Formula & Space group & System & Theory & Result \\
\hline
tetragonal RbSn$_2$PCl$_6$ & P4/mmm & -2.4% biaxial strain in the (100) plane & SCAN & N(E) within ~0.2 eV of E$_F$ 1.389 states/eV per atom \\
cubic Ca$_3$Ru$_2$ & P4$_1$32 & - & PBEsol & mean atomic volume 21.3 Å³ per atom \\
rhombohedral ScGaO$_3$ & R32 & on the lattice of ScInO3 & PBEsol & average distance from each atom to its closest neighbor 2.091 Å; mean distance d$_{avg}$ of the 6 nearest atoms from the Ga site 2.121 Å \\
orthorhombic SnSiO$_4$ & Cmmm & on the lattice of TiSiO4 & PBE & calculated energy band gap 3.16 eV \\